Simulation summary

wolframite-type FeMoO4(110), 7.1 Å film by HSE06 (remark: doubtful: the run may have ended in a false, metastable or unconverged electronic or spin state) => maximum site-projected spin moment 3.937 Bohr magnetons
Ag$_2$CrGaF$_8$ in Cmmm by r²SCAN+rVV10 => maximum site-projected spin moment 2.518 Bohr magnetons
LiOsF6 in R-3 by WC => maximum site-projected spin moment 2.072 Bohr magnetons
TlMo$_2$O$_2$Cl$_7$ in P-1 by PBEsol+SOC => maximum site-projected spin moment 0.804 Bohr magnetons, largest orbital moment magnitude on any atom 0.030 Bohr magnetons
Cr6Rh5Pt in Immm, (001) surface, 16.7 Å film by PBEsol (remark: doubtful: the cells may be in different spin or electronic states, so their differences needn't come from the stated change) => maximum site-projected spin moment 2.583 Bohr magnetons
K$_4$PbF$_6$ in R-3c, neutral v$_{\mathrm{K}}$ center (8-fold site), supercell size: 44 atoms by LDA (remark: doubtful: the cell's symmetry or starting geometry may have kept it from a lower structure) => maximum site-projected spin moment 0.201 Bohr magnetons
Ag$_2$NiCr$_2$Se$_6$ in C2/m by HSE06 => maximum site-projected spin moment 3.111 Bohr magnetons
InVO$_4$, (001)-oriented film, ~7 Å thick, outermost O replaced by Se by PBEsol (remark: doubtful) => maximum site-projected spin moment 0.748 Bohr magnetons